Simulation summary

crystal & space group & system & theory & calculated band gap [eV] \\
\hline
BaRhTeO6 & P312 & (11-20) surface, 5.2 Å film & DFT (r2SCAN) & 0.59 \\
Sn$_2$Ge$_3$C & Imm2 & (100) facet, slab thickness = 7.8 Å & HISS & 0.69 \\